According to transition-state theory on HSE06-D3(BJ)//r2SCAN+rVV10 (no better than guessing on published processes), the initial uptake of HfCl4 after the inhibitor butanal (100 Pa; a layer with a one-molecule gap in each cell wherever it stays) on amorphous Si₃N₄ with 4.3 NH₂/nm² and 4.3 NH/nm² vs amorphous SiO₂ with 4.1 OH/nm² (precursor at 10 Pa) (remark: r2SCAN+rVV10 missed its lab check on sticking probabilities; first steps on ideal surfaces, not a film's selectivity; one patch of a glass that a learned potential made; the slab has a lower form; this approach missed its lab check on selectivity) has a log10 of the uptake rate ratio of Si₃N₄ to SiO₂ at 150 °C of 0.0, a log10 of the uptake rate ratio of Si₃N₄ to SiO₂ at 250 °C of 0.0 and a log10 of the uptake rate ratio of Si₃N₄ to SiO₂ at 350 °C of 0.0.